DFT results

According to r2SCAN, a neutral O-site vacancy in rhombohedral La2MgO6V (space group R-3, #148) (30-atom cell, chemical potentials of the pure elements) has a formation energy of 5.3 eV.
According to r2SCAN, a neutral In-site vacancy (site 6 of 6) in monoclinic Al2In6P5Sb3 (space group Pm, #6) (32-atom cell, chemical potentials of the pure elements) has a formation energy of 3.9 eV.
At the PBEsol level, a neutral Ti-on-Ru antisite in TiRuO3 (space group R-3) (40-atom cell, from the pure elements) shows a formation energy of -5.6 eV.
At the HSE06 level, a neutral B-site vacancy in orthorhombic BBaPd4 (space group Pnma, #62) (24-atom cell, chemical potentials of the pure elements) (remark: doubtful: it includes the strain energy of another functional's geometry) shows a formation energy of 1.3 eV.
According to HSE06, a neutral Mg interstitial in BaMgAg (space group I4/mmm) (30-atom cell, from the pure elements) (remark: doubtful: it includes the strain energy of another functional's geometry) has a formation energy of 1.3 eV.
At the LDA level, a neutral Se-on-S antisite (site 2 of 2) in a sheet of Sb2SSeTe (20-atom cell, from the pure elements) (remark: doubtful: it includes the strain energy of another functional's geometry) shows a formation energy of 0.2 eV.
According to optB88-vdW, a neutral Ag antisite on the Zn site (next to 11 Zn) in orthorhombic AgHfZn14 (space group Amm2, #38) (32-atom cell, chemical potentials of the pure elements) (remark: doubtful: it includes the strain energy of another functional's geometry) has a formation energy of 0.0 eV.
At the r2SCAN+rVV10 level, a neutral Cs antisite on the Rb site in trigonal C2CsPtRb (space group P3m1, #156) (30-atom cell, chemical potentials of the pure elements) shows a formation energy of -0.1 eV.
According to SevenNet-0 (machine-learned potential), a neutral Ga-site vacancy (site 4 of 6) in rhombohedral AlAsGa6P6 (space group R3m, #160) (42-atom cell, chemical potentials of the pure elements) has a formation energy of 2.1 eV.
According to HSE06, a neutral In-site vacancy (next to 3 Ca, 6 In and 3 Pd) in monoclinic CaIn4Pd (space group P2_1/m, #11) (24-atom cell, chemical potentials of the pure elements) (remark: doubtful: it includes the strain energy of another functional's geometry) has a formation energy of 1.6 eV.
At the WC level, a neutral Ba-site vacancy (next to 4 Cu and 12 Ga) in tetragonal Ba2CuGa7 (space group P4mm, #99) (30-atom cell, chemical potentials of the pure elements) (remark: doubtful: it includes the strain energy of another functional's geometry) shows a formation energy of 3.9 eV.
At the r2SCAN level, a neutral Fe-site vacancy (site 2 of 4) in rhombohedral Fe7Ni (space group R-3m, #166) (32-atom cell, Fe-rich growth conditions) shows a formation energy of 1.6 eV.
At the PET-OMAD-S (machine-learned potential) level, a neutral Ag vacancy (13-fold site) in Ca2ScAg3 (space group P4/mmm) (24-atom cell, from the pure elements) shows a formation energy of 1.2 eV.
At the OFR2 level, a neutral Ru antisite on the Co site (next to 8 Al, 4 Co and 2 Ru) in orthorhombic Al2CoRu (space group Pmm2, #25) (24-atom cell, chemical potentials of the pure elements) (remark: doubtful: it includes the strain energy of another functional's geometry) shows a formation energy of -0.1 eV.
According to HSE06, a neutral As antisite on the In site (site 4 of 6) in monoclinic AsIn6P3Sb2 (space group Pm, #6) (24-atom cell, chemical potentials of the pure elements) (remark: doubtful: it includes the strain energy of another functional's geometry) has a formation energy of 2.0 eV.
According to PET-OMAD-S (machine-learned potential), a neutral P-site vacancy in monoclinic Al2In2N3P (space group Pm, #6) (32-atom cell, chemical potentials of the pure elements) has a formation energy of -1.3 eV.
At the r2SCAN level, a neutral P antisite on the Ga site (site 2 of 4) in orthorhombic Al4As3Ga4P5 (space group Pmm2, #25) (32-atom cell, chemical potentials of the pure elements) shows a formation energy of 2.9 eV.
According to PET-OMAD-S+D3(BJ) (machine-learned potential), a neutral Se-site vacancy (site 5 of 6) in trigonal Ga8SSe6Te (space group P3m1, #156) (48-atom cell, chemical potentials of the pure elements) has a formation energy of 2.7 eV.
At the r2SCAN level, a neutral Ge-site vacancy (site 9 of 11) in monoclinic Ge11Sn (space group Pm, #6) (24-atom cell, Sn-rich growth conditions) shows a formation energy of 2.2 eV.
At the PBEsol level, a neutral Te antisite on the P site in tetragonal PTeU (space group I4/mmm, #139) (30-atom cell, chemical potentials of the pure elements) shows a formation energy of 1.1 eV.
According to vdW-DF-cx, a neutral Sr-site vacancy in rhombohedral B2O6PbSr (space group R-3, #148) (40-atom cell, chemical potentials of the pure elements) (remark: doubtful: it includes the strain energy of another functional's geometry) has a formation energy of 10.9 eV.
At the r2SCAN level, a neutral Cu vacancy in TaIr2Cu (space group I4/mmm) (32-atom cell, from the pure elements) shows a formation energy of 1.6 eV.
At the r2SCAN+D4 level, a neutral C interstitial defect in orthorhombic AgCu7 (space group Cmmm, #65) (32-atom cell, Cu-rich growth conditions) shows a formation energy of 2.3 eV.
According to r2SCAN+rVV10, a neutral Ru interstitial in monoclinic Cl4F2K2Ru (space group C2/m, #12) (36-atom cell, chemical potentials of the pure elements) (remark: doubtful: it includes the strain energy of another functional's geometry) has a formation energy of 2.4 eV.